Q: What does r2SCAN give for InAl3Sb4 (space group Pmm2)?
A: The crystallographic density D_x is 4.780 g/cm³, the average nearest-neighbor distance is 2.717 Å, the a is 4.553 Å, the unit-cell edge length b is 6.064 Å, the cell length c is 8.592 Å and the average In-site bond length (5 nearest neighbors) is 2.917 Å.

Task: estimate the LDA result for HfSi5N8 (space group I-4).
Answer: crystallographic density D_x 4.985 g/cm³, average nearest-neighbor distance 1.746 Å, a 6.627 Å, cell length c 6.538 Å and average Hf-site bond length (4 nearest neighbors) 1.970 Å

Task: estimate the r2SCAN result for NaBi2 (space group Fd-3m).
Answer: crystallographic density D_x 7.107 g/cm³, average nearest-neighbor distance 3.506 Å, a 9.376 Å and average Na-site bond length (16 nearest neighbors) 3.930 Å

Q: What does PBEsol give for AgLiZnS2 (space group I-4m2)?
A: The crystallographic density D_x is 4.822 g/cm³, the average nearest-neighbor distance is 2.498 Å, the a is 3.722 Å, the cell length c is 12.14 Å and the average Ag-site bond length (8 nearest neighbors) is 3.078 Å.

Q: What does PBE give for K2HgSnCl6 (space group P4/mmm)?
A: The crystallographic density D_x is 3.132 g/cm³, the average nearest-neighbor distance is 2.881 Å, the a is 5.469 Å, the cell length c is 10.82 Å and the average Hg-site bond length (6 nearest neighbors) is 2.703 Å.

Q: What does r2SCAN give for HfAg (space group P4/nmm)?
A: The crystallographic density D_x is 12.37 g/cm³, the average nearest-neighbor distance is 2.877 Å, the a is 3.426 Å, the cell length c is 6.550 Å and the average Hf-site bond length (14 nearest neighbors) is 3.147 Å.

Task: estimate the PBE result for Ta4WHfC6 (space group P3m1).
Answer: crystallographic density D_x 14.18 g/cm³, average nearest-neighbor distance 2.232 Å, a 3.174 Å, cell length c 15.54 Å and average Hf-site bond length (6 nearest neighbors) 2.299 Å

Experiment gives NiAl (Pm-3m) a density of 5.869 g/cm³.
Task: estimate the PBE result for NiAl (nickel monoaluminide) (space group R-3m).
Answer: crystallographic density D_x 5.643 g/cm³, average nearest-neighbor distance 2.508 Å, a 2.732 Å, cell length c 11.70 Å and smallest separation between any nickel atom and another atom 2.508 Å

Task: estimate the PBEsol result for TaCrN2 (space group P3m1).
Answer: crystallographic density D_x 9.492 g/cm³, average nearest-neighbor distance 1.910 Å, a 3.121 Å, cell length c 5.410 Å and average Cr-site bond length (4 nearest neighbors) 1.865 Å

Q: What does PBE give for AlPb2NbO6 (space group Amm2) (Amm2 atomic arrangement with 67% mixed pairs)?
A: The crystallographic density D_x is 8.280 g/cm³, the average nearest-neighbor distance is 2.062 Å, the a is 4.035 Å, the unit-cell edge length b is 7.908 Å and the cell length c is 7.921 Å.

Q: What does PBEsol give for Cd3SSe2 (space group Immm)?
A: The crystallographic density D_x is 6.820 g/cm³, the average nearest-neighbor distance is 2.741 Å, the a is 3.906 Å, the unit-cell edge length b is 5.566 Å, the cell length c is 11.81 Å and the average Cd-site bond length (6 nearest neighbors) is 2.777 Å.

Q: What does PBE+D3(BJ) give for MoReSe4 (space group Cm)?
A: The crystallographic density D_x is 8.457 g/cm³, the average nearest-neighbor distance is 2.513 Å, the a is 12.93 Å, the unit-cell edge length b is 3.233 Å, the cell length c is 5.686 Å and the conventional unit cell angle β is 98.78 deg.

Q: What does PBE give for ordered Ba0.8Ca0.2O (space group I4/mmm)?
A: The crystallographic density D_x is 5.336 g/cm³, the average nearest-neighbor distance is 2.571 Å, the a is 3.892 Å, the cell length c is 27.51 Å and the average Ca-site bond length (6 nearest neighbors) is 2.627 Å.

Task: estimate the PBEsol result for Fe2GeS4 (iron germanium sulfide) (space group Fd-3m) (-1.6% (001) biaxial strain).
Answer: crystallographic density D_x 4.741 g/cm³, average nearest-neighbor distance 2.250 Å, smallest first-neighbour distance of sulfur 2.230 Å, maximum first-shell bond length around sulfur 2.366 Å and strain component in the direction normal to (001) 1.559 %

Task: estimate the rev-vdW-DF2 result for ordered Sn0.25Ge0.75S (space group Pm).
Answer: crystallographic density D_x 4.415 g/cm³, average nearest-neighbor distance 2.481 Å, a 4.307 Å, unit-cell edge length b 3.766 Å, cell length c 10.78 Å and conventional unit cell angle β 90.18 deg

Q: What does PBEsol give for Ga2GeSiO7 (space group Cm)?
A: The crystallographic density D_x is 4.902 g/cm³, the average nearest-neighbor distance is 1.732 Å, the a is 6.161 Å, the unit-cell edge length b is 8.238 Å, the cell length c is 4.842 Å and the conventional unit cell angle β is 103.9 deg.

Q: What does PBEsol give for Pb2ZrRuO6 (space group P4/mmm)?
A: The crystallographic density D_x is 8.867 g/cm³, the average nearest-neighbor distance is 2.157 Å, the a is 4.032 Å, the cell length c is 8.094 Å and the average Ru-site bond length (6 nearest neighbors) is 1.997 Å.

Measurements on MnO2 (pyrolusite, P42/mnm) find a density of 5 g/cm³ (specific gravity).
Q: What does PBE give for MnO2 (manganese dioxide) (space group Fm-3m)?
A: The crystallographic density D_x is 5.289 g/cm³, the average nearest-neighbor distance is 2.070 Å, the a is 4.779 Å and the smallest separation between any manganese atom and another atom is 2.070 Å.

Q: What does PBE give for ordered Ti0.25Hf0.75O2 (space group C2/m)?
A: The crystallographic density D_x is 8.082 g/cm³, the average nearest-neighbor distance is 2.028 Å, the a is 9.591 Å, the unit-cell edge length b is 6.333 Å, the cell length c is 4.812 Å and the conventional unit cell angle β is 90.08 deg.

Task: estimate the PBEsol result for RuCoIrPdSi8 (space group Pmm2).
Answer: crystallographic density D_x 6.532 g/cm³, average nearest-neighbor distance 2.360 Å, a 3.839 Å, unit-cell edge length b 5.946 Å, cell length c 7.611 Å and average Pd-site bond length (8 nearest neighbors) 2.504 Å

Task: estimate the LDA result for Au4C3 (space group R-3m).
Answer: crystallographic density D_x 14.21 g/cm³, average nearest-neighbor distance 2.077 Å, a 3.185 Å, cell length c 32.87 Å and average Au-site bond length (4 nearest neighbors) 2.251 Å

Task: estimate the r2SCAN+D3(BJ) result for Ga6Te2Se3S (space group Cm).
Answer: crystallographic density D_x 4.949 g/cm³, average nearest-neighbor distance 2.450 Å, a 19.64 Å, unit-cell edge length b 3.838 Å, cell length c 9.527 Å and conventional unit cell angle β 118.3 deg

Task: estimate the PBE result for KScHf2O6 (space group P4/mmm).
Answer: crystallographic density D_x 6.543 g/cm³, average nearest-neighbor distance 2.193 Å, a 4.072 Å, cell length c 8.222 Å and average Sc-site bond length (12 nearest neighbors) 2.718 Å

Q: What does PBE give for Sr2AlSbO6 (space group Fm-3m) (+1.5% uniaxial strain along [110])?
A: The crystallographic density D_x is 5.697 g/cm³, the average nearest-neighbor distance is 2.110 Å, the smallest first-neighbour distance of oxygen is 1.916 Å, the maximum first-shell bond length around oxygen is 2.004 Å and the average Poisson strain is -0.315 %.